First-principles data

Q: What does MS2 give for InAuSb₂ in P4/mmm (remark: doubtful)?
A: The avg. Fermi velocity vF is 7.965 10⁵ m/s.

Q: What does SevenNet-l3i5 (machine-learned potential) give for Ga₂Ru₂YB in P4/mmm?
A: The ΔEf is -0.58 eV/atom.

Q: What does r²SCAN give for In₂TlKCl₄ in P2/m (with the lattice vectors of RbTlIn₂Cl₄)?
A: The average distance from each atom to its closest neighbor is 3.209 Å and the average nearest-neighbor distance at the 6-coordinate K site is 3.192 Å.

Task: estimate the PET-OMat-S (machine-learned potential) result for Mn₂Cd₂SeTe₃ in P3m1 (remark: not the ground state).
Answer: bulk modulus 38 GPa

Task: estimate the mBEEF result for Al₂InGaO₆ in P3̄m1.
Answer: ΔEf -2.58 eV/atom

Task: estimate the LDA result for TiHfSe₄ in P2/m.
Answer: atomic volume 21.5 A^3/atom

Task: estimate the WC result for Zn₃CdS₃Se in Pmm2.
Answer: wavenumber of the lowest-lying optical phonon at the Brillouin zone centre (negative if imaginary) 48.23 cm^-1

Task: estimate the r²SCAN result for Zn₃Zr₂Ti in P4/mmm (remark: doubtful).
Answer: direction-averaged Drude plasma frequency 1.827 eV, intraband plasma frequency ωp (E ∥ ab) 1.891 eV, free-carrier plasma energy in the c direction 1.690 eV, mean ρ0 × λ over crystal directions 50.83 10⁻¹⁶ Ω m², (ρλ)_ab 47.62 10⁻¹⁶ Ω m² and (ρλ)_c 58.75 10⁻¹⁶ Ω m²